First-principles data

compound & space group & case & method & result \\
\hline
Bi1 N11 Ti11 & P4/nmm & (001)-oriented surface & DFT (r2SCAN) & specific surface energy 0.4 J/m² \\
Ba1 Cr1 H6 Ru1 & Cc & - & r2SCANh & mean atomic volume 11 A^3/atom \\
BeSi2O5 & P-1 & - & r2SCAN+rVV10 & K$_{0}$ 93 GPa \\
Nb2 O6 Zr1 & P2$_{1}$/c & - & hybrid DFT (HSE06) & heat of formation -2.9 eV atom⁻¹ \\
As1 B4 C4 Fe2 P1 Sr3 & Aea2 & u: 5.6, double counting: fixed, bands: pbesol, kelvin: 600 & PBEsol+DMFT at 600 K with U = 5.6 eV and a fixed double counting & relative DMFT spectral weight of the magnetic ions at the poorer gap edge (taken as 0 for no gap or a gap set by a wide band) 0.00 % \\
W3N5 & C2/m & - & DFT (r2SCAN) & mean atomic volume 11 A^3/atom \\
N5 Ru1 Sr2 Ti2 & Immm & (011)-oriented surface & DFT (r2SCAN) & specific surface energy 1.3 J/m² \\
Cu1 F1 Li1 O3 P1 & Pnma & - & hybrid DFT (HSE06) & mean atomic volume 16 A^3/atom \\